Computed values

Crystal; Symmetry; Theory; Average atomic basin volume of lanthanum from Bader analysis [Å^3]; Average atomic basin volume of copper from Bader analysis [Å^3]; Average atomic basin volume of indium from Bader analysis [Å^3]
InCu₂La₈; #12; DFT-r2SCAN; 30.2; 28.6; 41.8